First-principles data

compound; symmetry; case; method; remark; result
In₄Se₃; R-3m; -; optB86b-vdW; -; density of states within about 0.2 eV of the Fermi level 0.432 states/eV per atom
L12 ZrAl3; Pm-3m; at 6 GPa; HSE06; without LO-TO splitting; highest zone-center phonon frequency 358 cm-1